Calculated properties

RPBE//rev-vdW-DF2 predicts that the reaction SiFI2* → SiI2* + F* on Si-terminated HfSi(210) (axes b < c < a) has an Ea from the adsorbed reactant of 0.59 eV.